DFT results

r2SCAN molecular dynamics gives one impact of a neutral 50 eV Xe atom on p(2×2)-reconstructed clean Si(100) with buckled dimers (θ$_i$ = 0° from the normal, aim point 0.1 Å off the topmost Si, impact parameter b = 0.10 Å (top Si) and 1.82 Å (Si, 1.4 Å deep), T$_{slab}$ = 0 K) (remark: not checked against measurements; the slab is thin for this impact; not converged with the k-mesh; one trajectory, not a mean) a relaxed depth of the retained Xe below the topmost host atom (negative if above) of 4.4 Å, a distance from the Xe that stays to the nearest Si atom (after relaxing) of 3.01 Å, a number of bonds of the slab remaining broken among retained atoms, after relaxation of 15 and a number of bonds formed in the slab between the remaining atoms after relaxation of 26.